Calculated properties

Calculations on a surface O atom (bonded to 2 Hf, and to C of the adsorbate; accepting an H bond from O; 0.1 Å below the adsorbate-free surface's top heavy atom) beside intact adsorbed hexafluoroacetylacetone (enol) on HfO2(001) (monoclinic, hydroxylated, bridging OH at 7.6 nm⁻²) (adsorbate coverage of 0.95 per nm²) with r2SCAN+rVV10 (remark: at best metastable, as a reacted form is lower) yield a shortest bond length O-Hf of 2.13 Å, a longest bond length O-Hf of 2.25 Å, a bond length O-C (to the adsorbate) of 1.42 Å and a hydrogen-bond length from H to its acceptor (accepted from O) of 2.28 Å.